Computed values

Q: What does r2SCAN+rVV10 give for the etch step Cl2(g) → Cl (on a further Si) + Cl (on the site's neighbour Si), with the surface's Si-Si parted, and Si-H formed (the first reaction of Cl2 near the Si-Si back bond of (*GeH)(*Si)2SiH) on hydrogen-passivated Si₀.₅Ge₀.₅(100)-2×1 surface with a single H bonded to every dimer atom (near the site: one Si that starts bonded to Si at 2.35, Ge at 2.38, Ge at 2.40 and Ge at 2.41 Å, 1.22 nm² cell) (remark: not checked against measurements; one random arrangement of the alloy)?
A: The adsorption energy before reaction (negative if bound) is -0.30 eV and the reaction energy (from the separated reactants to the product) is -1.84 eV.

Task: estimate the PBEsol ΔSCF on r2SCAN+rVV10 geometries result for a C atom (in CHCuO2; bonded to H, 2 O and Cu) of the adsorbed product of the step O-Cu(hfac)* + HCOOH → O-Cu(O2CH)* + Hhfac (earlier: Cu(hfac)2 binds at O-H and loses hfac as Hhfac) on α-cristobalite SiO2(101) with 4.9 single silanols per nm² (coverage 0.61 per nm²) (remark: its lab check passed, but had no case like this; the product may have lower forms; less sure, as electrons probably drifted into a level that the hole pulls down).
Answer: core-level C 1s binding energy (from the vacuum level of the adsorbate-free surface, calibrated to one measured line) 294.28 eV

Task: estimate the r2SCAN-D4/SMD//B3LYP-D4 result for aq. HO₂⁻ oxidation of Si(GeH₃)(OH)₂-GeH₃ (Si-Ge bond, cluster model for SiGe) (stepwise oxidation, etchant concentration 1 mol/L, no extra explicit H2O) (remark: this method missed its lab check; the change with temperature is unreliable; with so few waters the barrier may be far off; ωB97M-V's barriers for Ge and SiGe are far above those from measured etch rates).
Answer: log10 of the Eyring rate per bond in s⁻¹ (80 °C, 1 mol/L of etchant) 7.3

Task: estimate the rev-vdW-DF2 result for CHCCHCHC adsorbed on η2-CuAl(001) terminated by Al and Cu (axes b < c < a).
Answer: net Bader charge on the adsorbate -2.89 e, work function change on adsorption (one adsorbate per 1.23 nm²) 0.18 eV and highest harmonic wavenumber of the adsorbate 3022 cm-1

Q: What does DFT (r2SCAN) give for diffusion of the Ta vacancy along the Σ7 (21-30) twin boundary in WC-type TaN (remark: not checked against measurements)?
A: The segregation energy from the same defect in bulk TaN (negative if bound) is -0.03 eV.

Task: estimate the DFT (r2SCAN) result for an O atom (bonded to 2 In and 2 Zn; 2.94 Å from the defect) at interstitial H (charge +1; as a hydroxyl; nearest metals Zn at 2.4 Å, Zn at 2.5 Å, Zn at 2.5 Å, In at 2.6 Å and Zn at 2.6 Å) in amorphous oxide of In and Zn in the atomic ratio 1:2 (remark: such values missed their lab check; a learned potential made the glass).
Answer: quadrupole coupling C_Q of ¹⁷O 1.97 MHz and field-gradient asymmetry η 0.76

Task: estimate the DFT (r2SCAN) result for C on Si's site next to Te on Si's site in diamond cubic Si (Fd-3m) (net spin 1 μB at charge +1 and 0 μB at charge 0) (remark: from an extrapolated curve; such barriers missed their lab check, and real ones can be far lower).
Answer: classical capture barrier from the configuration-coordinate curves (electron capture at charge +1) 0.61 eV

Q: What does RPBE give for Al on the Si site at the (103)[010] symmetric tilt grain boundary in C11b MoSi₂ (0.99 nm² per solute atom) (remark: not checked against measurements)?
A: The Rice-Wang change in the work of separation per solute atom (negative if embrittling) (solute at its most stable site on either fracture surface) is 0.40 eV.

Task: estimate the PBEsol on rescaled r2SCAN geometries result for the defect pair of ruthenium and off-center fluorine, each replacing one aluminum atom, in cubic aluminum (Al) (Fm3̄m) (108-site supercell, pair separation 4.46 Å, lattice-site separation 4.88 Å, 1 common host neighbor, F coordinated by 3 Al) (remark: the same calculation in r2SCAN missed its lab check on indium's pairs in Cu and Ag; may include binding to the vacancy beside F; may not be converged with the k-mesh).
Answer: binding energy (positive if they attract) 0.009 eV

Q: What does r2SCAN+rVV10 give for the etch step HCl(g) → Cl (on 1 In) + H (on 1 As) (HCl splitting its H-Cl bond, starting over In and As) on clean InAs(110) surface (1.57 nm² slab model) (remark: charges from the smooth valence density)?
A: The Bader charge of the reacting In atom at the transition state is 0.73 e, the Bader charge of the reacting As atom at the transition state is -0.71 e, the Bader charge of the reacting Cl atom at the transition state is -0.49 e and the Bader charge of the reacting H atom at the transition state is 0.28 e.

Q: What does DFT (r2SCAN) give for the nitrogen recoil atom in silicon nitride (Si₃N₄) (β-Si₃N₄, site on a 3-fold axis, CN = 3 (Si), 182 atoms, T = 0 K, recoil along the Miller–Bravais direction [-0.96 1 -0.04 0.97], 15° from the closest bond vector, passing 0.5 Å from the Si atom 1.7 Å along the path, one MD run at E_PKA = 42.8 eV) (remark: not checked against measurements)?
A: The potential energy over the perfect crystal's (at the trajectory's highest frame) is 34.21 eV.

Q: What does DFT (r2SCAN) give for Mn on Zr's site in monoclinic ZrO2 (P21/c) (net spin 3 μB at charge 0 and 4 μB at charge -1) (remark: from an extrapolated curve; such barriers missed their lab check, and real ones can be far lower)?
A: The classical capture barrier from the configuration-coordinate curves (electron capture at charge 0) is 0.34 eV.

Task: estimate the r2SCAN+rVV10//rev-vdW-DF2 result for the ligand-dissociation step Ir(acac)(CO)* → Ir(acac)* + CO* over Ir(100) (acac: acetylacetonate) (remark: the same calculation in rev-vdW-DF2 missed its lab check).
Answer: activation barrier from the adsorbed reactant 0.32 eV

Q: What does rev-vdW-DF2//r2SCAN+rVV10 give for the reaction Zr* + NMe3(g) → Zr(NMe3)* at a top Zr atom (originally bonded to 6 F) on β-ZrF₄(100) slab (A = 1.54 nm² per surface cell) (remark: not checked against measurements)?
A: The reaction energy of the ligand's uptake is -1.52 eV.

Q: What does LAK on r2SCAN geometries give for a Ga atom (neighbours O at 1.84, 1.88, 1.94, 1.95 and 2.30 Å; nearest metal Ga at 2.81 Å; 4.32 Å from the defect) at an O vacancy with one H 3.0 Å away (charge 0; as H on metal; the missing O was bonded to 3 Ga; the metals nearest to the vacant site are Ga at 1.6 Å, Ga at 1.8 Å, Ga at 2.2 Å, Ga at 3.5 Å and Ga at 3.5 Å) in amorphous In-Ga oxide (In:Ga = 1:5) (remark: not checked against measurements; a learned potential made the glass; the isotropic part lacks core polarization; this form is never the stable one in HSE06)?
A: The isotropic ⁶⁹Ga hyperfine coupling is 68.4 MHz, the principal ⁶⁹Ga hyperfine value (smallest in size) is 65.7 MHz, the principal ⁶⁹Ga hyperfine value (middle in size) is 66.2 MHz and the principal ⁶⁹Ga hyperfine value (largest in size) is 73.3 MHz.

Q: What does DFT (r2SCAN) give for (Zn, Mo) co-doped layered hexagonal GaN with 25% Zn and 8.33% Mo on the cation sites, layers held flat (stress-free, Ga₃₂Zn₁₂Mo₄N₄₈ SQS supercell, one configuration) (remark: not checked against measurements; an electronic state is unsure; a structure has almost no gap, so the k-mesh may be too coarse; a structure wasn't relaxed in its final electronic state)?
A: The energy relative to the wurtzite phase is 335.0 meV per formula unit.

Task: estimate the HISS result for V_O near the HfO₂/GaN(0001) interface (a-HfO₂/GaN(0001̄) N-face, interface 2, 1.9 Å into the a-HfO₂, site bonded to 2 Hf) (remark: one site in one model; a nearby site is lower; a lower state of another sort isn't counted; includes a wider rearrangement of the stack; not converged with the cell's size; a lower structure may be missing; the same calculation in HSE06 missed its lab check).
Answer: transition level above valence band of GaN (+2/-1) 4.05 eV

Q: What does hybrid DFT (HSE06) give for wurtzite GaN with 4.17% Sr and 4.17% Ge on the cation sublattice (stress-free, Ga₄₄Sr₂Ge₂N₄₈ SQS supercell, one configuration) (remark: not checked against measurements)?
A: The electromechanical coupling kt² is 1.6 %.

Task: estimate the ωB97M-V/SMD//B3LYP-D4 result for Ge-Ge bond cleavage in Ge(GeH₃)(OH)₂-GeH₃ (a cluster model of germanium) by HF₂⁻ in aqueous solution (associative pathway, 6 additional explicit waters, etchant concentration 1 mol/L) (remark: this method missed its lab check; ωB97M-V's barriers for Ge and SiGe are far above those from measured etch rates).
Answer: gas-phase electronic part of the Gibbs energy barrier at 25 °C 15.5 kJ/mol, continuum solvation part of the Gibbs energy barrier at 25 °C 46.9 kJ/mol, zero-point part of the Gibbs energy barrier at 25 °C 3.5 kJ/mol, thermal enthalpy part of the Gibbs energy barrier at 25 °C -1.3 kJ/mol and entropic (-TΔS) part of the Gibbs energy barrier at 25 °C 58.5 kJ/mol

Task: estimate the LDA on PBEsol geometries result for randomly placed Ti atoms on Al sites in Al2Ti (Cmmm) (6.2 per 100 lattice sites, or 9% of the Al sites, begun with parallel moments) (remark: relaxed without spin).
Answer: density of states at the Fermi level 0.67 states/(eV atom)

Task: estimate the hybrid DFT (HSE06) result for a Ga dangling bond with two As and one O back-bond near the Al₂O₃/cation-terminated In₀.₅Ga₀.₅As(001) interface (0.5 Å into the In0.5Ga0.5As from interface 2, the lower cation-terminated (001) face of In0.5Ga0.5As against Al2O3, total charge 0, reaction: Ga-H → bare Ga + H on a nearby anion) (remark: one path at one site in one model; not checked against measurements).
Answer: forward barrier 1.19 eV

Q: What does r2SCAN-D4/SMD//B3LYP-D4 give for the oxidation of the Si–H bond in the silicon cluster model Si(SiH₃)₃–H by aqueous H₂O₂ (1 further explicit water, etchant at 1 mol/L, an alternative to the lowest path found, one-step oxidation) (remark: this method missed its lab check; a closed shell was kept, though an open one is lower)?
A: The Gibbs energy barrier at 25 °C (largest rise from the reactants or any minimum reached first) is 100.1 kJ/mol.

Task: estimate the DFT (r2SCAN) result for an O atom (of a hydroxyl; neighbours Ga at 1.83 Å (which has 4 O), Zn at 2.11 Å (5 O), In at 2.47 Å (4 O); H at 1.015 Å; 1.02 Å from the defect) at interstitial H (charge -1; as a hydroxyl; nearest metals Ga at 2.3 Å, Zn at 2.6 Å, Ga at 2.6 Å, In at 2.8 Å and In at 2.8 Å) in amorphous InGaZnO_x (In/Ga/Zn molar ratio 2/1/3) (remark: such values missed their lab check; a learned potential made the glass; metals trap two of the electrons, and in HSE06 such forms are almost never as stable as charge +1; includes a lasting rearrangement of the glass).
Answer: quadrupole coupling C_Q of ¹⁷O 4.24 MHz and field-gradient asymmetry η 0.70

Q: What does optB88-vdW//rev-vdW-DF2 give for the reaction Si2Cl6* → SiCl2SiCl3* + Cl* on Si-terminated NiSi2(111) precovered with 5.2 CH2CHCH2 per nm² (1.15 nm² cell) (remark: the same calculation in rev-vdW-DF2 missed its lab check on clean surfaces' barriers; the surface itself rearranges; the layer has a lower arrangement that the search missed; the search may have missed a lower arrangement of the layer; the barrier may be too low, as DFT didn't follow the whole path)?
A: The activation barrier from the adsorbed reactant is 2.15 eV.

Task: estimate the HSE06 on r2SCAN geometries result for an O atom (neighbours Ga at 1.86 Å (which has 4 O), In at 2.14 Å (5 O), In at 2.17 Å (5 O); 2.06 Å from the defect) at an O vacancy (charge +2; the missing O was bonded to 3 In; nearest metals In at 2.0 Å, In at 2.3 Å, In at 2.4 Å, Ga at 3.1 Å and Ga at 3.4 Å) in amorphous InGaZnO_x (In/Ga/Zn molar ratio 3/2/1) (remark: such values missed their lab check; a learned potential made the glass; the sign means little, as η is near 1).
Answer: quadrupole coupling C_Q of ¹⁷O -3.95 MHz and field-gradient asymmetry η 0.98

Task: estimate the transition-state theory with Eckart tunneling on ωB97M-V//ωB97X-D3(BJ) result for the gas-phase reaction Hf(MeCp)2(CH3)2 + cyclo[NHSiH2NHSiH2] → Hf(NHSiH2NHSiH2(cyclo[C(CH3)CHCHCHCH]))(MeCp)(CH3)2 (second reactant: a molecular model of a silazane ring of two Si; surface modeled: silicon nitride) (remark: not checked against measurements; a structure keeps a stray imaginary mode; a lower saddle may exist).
Answer: log10 of the rate constant in cm³ molecule⁻¹ s⁻¹ (100 °C, high-pressure limit) -34.7, log10 of the rate constant in cm³ molecule⁻¹ s⁻¹ (200 °C, high-pressure limit) -30.8, log10 of the rate constant in cm³ molecule⁻¹ s⁻¹ (300 °C, high-pressure limit) -28.3 and log10 of the rate constant in cm³ molecule⁻¹ s⁻¹ (400 °C, high-pressure limit) -26.5

Q: What does HSE06+D3(BJ) give for a regular Hf-O bond near the interface of amorphous HfO₂ on monolayer WS₂ (2.2 Å into the amorphous HfO2 from interface 1, total charge 0, reaction: Hf-O + HF → Hf-F + H-O) (remark: one path at one site in one model; a doubtful saddle; no saddle lies above both ends; not checked against measurements)?
A: The energy of the transition state relative to the neutral site alone and HF in the gas is 0.26 eV.

Q: What does rev-vdW-DF2 give for the elementary step HCOOH* → HCOO* + H* on Rh(111) precovered with 1.3 cyclopentadienyl groups per nm² (lateral cell area: 1.57 nm²) (remark: not checked against measurements)?
A: The reaction energy (each species adsorbed separately) is -0.80 eV.

Q: What does RPBE//rev-vdW-DF2 give for SiCl4 adsorbed on Si-terminated CoSi2(111) precovered with 5.4 Co per nm² (1.12 nm² cell) (remark: the same calculation in rev-vdW-DF2 missed its lab check on clean surfaces)?
A: The adsorption energy (negative if bound) is 0.15 eV.

Task: estimate the optB88-vdW on rev-vdW-DF2 geometries result for an ordered monolayer of the sulfonic acid C6H6O3S (R-SO3H → RSO3* + H*, R = phenyl, H* on a surface anion) on clean rutile GeO₂ (110) surface (grafting density 2.8 molecules/nm², 1 per simulation cell) (remark: this kind of calculation missed its lab check; sensitive to the slab's thickness; such changes were mostly too negative).
Answer: change in work function on coating (the step in the vacuum level, with no band bending) -2.42 eV

Task: estimate the r2SCAN+rVV10 result for HCl-modified α-MoO₃(010) (1.5 molecules/nm² adsorbed on the bare surface) (A = 1.29 nm² per surface cell) (remark: from a provisional projection; the slab may be too thin).
Answer: mean H-Cl ICOHP (added H bonded to 1 Cl) -7.81 eV and mean H-Cl bond order ICOBI (added H bonded to 1 Cl) 0.89

Q: What does PBEsol on rescaled r2SCAN geometries give for F trapped at a vacancy of Si in WSi2 (I4/mmm) (remark: not checked against measurements)?
A: The log10 of the vacancies per host atom needed to trap half of the F (100 °C) is -58.4, the log10 of the vacancies per host atom needed to trap half of the F (400 °C) is -32.4 and the log10 of the vacancies per host atom needed to trap half of the F (800 °C) is -20.3.